orthorhombic CrMnO₃ (Pna2₁) by r2SCAN -> net moment 1.40 μB per atom
monoclinic Mo₂Fe₃Ni₄ (C2/m) by PBEsol -> net moment 0.53 μB per atom
cubic CsKUBr₆ (F4̄3m) by HSE06 -> net moment 0.22 μB per atom
hexagonal ScMn₆Al₂Ge₄ (P6̄m2), moments aligned ferromagnetically by LDA -> net moment 0.62 μB per atom
TlCrO2Cl2 (Pmm2), spins alternating (100) planes by r²SCAN+rVV10 -> net moment 0.00 μB per atom
cubic V₆GeGa (Pm3̄), at 6 GPa by AM05 -> net moment 0.00 μB per atom
hexagonal NaPuCO₅ (P6₃/mmc), biaxial ε∥ = +2.4%, (112̄0) plane by r2SCAN -> net moment 0.38 μB per atom
cubic Cr₃Ge (Fm3̄m), +1% (111) biaxial strain, out-of-plane dimension fixed by LDA -> net moment 0.00 μB per atom
monoclinic C₂H₈CoN₂O₄Te₂ (P2₁/c), at 8 GPa by B3PW91 -> net moment 0.16 μB per atom
FeCo9Pt2 (P3m1) by AM05 -> net moment 1.50 μB per atom
Mn3NP (Cmcm), spins alternating (100) planes by r²SCAN+rVV10 -> net moment 0.00 μB per atom
triclinic CrPtF₆ (P1̄), alternating spin-up and spin-down (010) planes by HSE06 -> net moment 0.00 μB per atom
tetragonal TaCo (P4/mmm), in the unit cell of TaPd by r2SCAN -> net moment 0.65 μB per atom
tetragonal MnPd₂PtNi₄ (P4/mmm) by PBEsol+SOC -> net moment 0.81 μB per atom
rhombohedral LiSmSe₂ (R3̄m) by mBEEF -> net moment 1.25 μB per atom
TiMnPdCd (Pmmm) by optB88-vdW (remark: doubtful) -> net moment 0.26 μB per atom
UNi4Sn (F-43m) by optB88-vdW (remark: doubtful: the cells may be in different spin or electronic states, so their differences needn't come from the stated change) -> net moment 0.00 μB per atom
elpasolite Cs₂KCrF₆ by HSE06 -> net moment 0.30 μB per atom
rhombohedral NiGeO₃ (R3̄), R3̄ ordered phase, 25% dissimilar pairs by N12 -> net moment 0.40 μB per atom
tetragonal WCo₄Al₃ (I4/mmm) by PBEsol -> net moment 0.36 μB per atom
cubic InNiF₃ (Pm3̄m) by HSE06 -> net moment 0.00 μB per atom
hexagonal ZrMnGe (P6̄2m), parallel spin configuration by PBEsol -> net moment 0.78 μB per atom
triclinic C₃₀H₁₅IN₉ (P1), at 2 GPa by r²SCAN+D3(BJ) (remark: doubtful: the cell isn't fully relaxed) -> net moment 0.02 μB per atom
rhombohedral Eu₃SnSeTe₃ (R3m) by PBEsol -> net moment 2.62 μB per atom
tetragonal Ca₂VO₄ (I4/mmm) by WC -> net moment 0.12 μB per atom
rhombohedral Zn₂CrAl₃O₈ (R3̄m) by PBEsol+SOC -> net moment 0.21 μB per atom
Ca2Co6As5 (I4/mmm) by PBE -> net moment 0.08 μB per atom
CrNiF6 (R-3), -1% biaxial strain in the (0001) plane by LDA -> net moment 0.00 μB per atom
Ti4CoPt (P4/mmm) by PBEsol -> net moment 0.07 μB per atom
tetragonal Sr₂CoSbO₆ (I4/m) by r2SCAN (remark: not the ground state) -> net moment 0.40 μB per atom
trigonal Rh₅PtNi₄ (P3m1), uniaxial ε_[0001] = -3.6%, ε⊥ = 0 by PBEsol (remark: doubtful) -> net moment 0.05 μB per atom
cubic Rh₃Ga (Fm3̄m) by LAK -> net moment 0.67 μB per atom